Computed values

[r2SCAN on r2SCAN+rVV10 geometries] bare a-InGaZnO4, O atom (bonded to C) of intact adsorbed CO, adsorbed at an areal density of 0.86/nm² (remark: one small patch, and a learned potential made the glass; a bond of the surface opens): Bader atomic charge q(O) in the electronic ground state = -1.15 e, final-state partial charge on O from Bader analysis, including the charge of the core hole = -0.67 e, adsorbate Bader electron gain in the core-hole state (overstates charge transfer) = 0.52
[LDA on r2SCAN+rVV10 geometries] freestanding (110)-oriented monoclinic HfO2 (P21/c) thin film with a thickness of 8 cation layers, clean film held at -1.5% biaxial lattice strain (remark: not checked against measurements): E_surf (mean of both faces, relative to the equally strained crystal) = 1.79 J m⁻², energy with respect to strain-free monoclinic bulk (P21/c) = 513.1 meV per cation, energy of the equally strained parent crystal relative to the unstrained bulk monoclinic (P21/c) phase = 1.2 meV per cation, absolute difference in E_vac between the top and bottom surfaces = 0.00 eV
[r2SCAN+rVV10] amorphous SiO2 with 4.1 OH per nm², reaction [CHO2]* + Mo(CO)6 → [CHO2]Mo(CO)5* + CO at a full inhibitor layer of HCOOH (bound by HCOOH + OH* → CHO2* + H2O; 4.1 per nm²), 1.45 nm² cell (remark: not checked against measurements; from a constrained structure, not a true saddle; one patch of a glass that a learned potential made; the slab has a lower form): ΔE‡ relative to the separated reactants = 0.81 eV, E_a from the adsorbed state = 1.36 eV
[RPBE on r2SCAN geometries] hexagonal Ru (No. 194), Ca on Ru's site at the I1 stacking fault on (0001) (remark: not checked against measurements; the reference site may not be converged): E_seg at the site nearest the fault plane, negative for binding = -0.602 eV
[transition-state theory on HSE06-D3(BJ)//r2SCAN+rVV10] H-terminated Ge0.875Sn0.125(001)-(2×1), pseudomorphically strained to Ge (−1.9%), reaction H* + H* → H2(g) (recombinative desorption) at neighbouring atoms of two dimers in one row (Ge-H and Ge-H), periodic surface cell, 2.56 nm² (remark: r2SCAN+rVV10 missed its lab check on barriers; one random arrangement of the alloy): decadic logarithm of the kinetic constant for passing over the barrier, k in s⁻¹, at 300 °C = 0.2, decadic logarithm of the kinetic constant for passing over the barrier, k in s⁻¹, at 400 °C = 2.1, decadic logarithm of the kinetic constant for passing over the barrier, k in s⁻¹, at 500 °C = 3.6
[GGA-PBEsol] single Mo adatom at a close-packed step on Mo(110) with Bi in every other edge site (remark: the same calculation in r2SCAN+rVV10 missed its lab check on metal adatoms; the adatom is metastable, as it's lower once it enters or rearranges the surface; the added element's arrangement is assumed): adsorption energy at the step foot, relative to the free atom (negative = bound) = -6.171 eV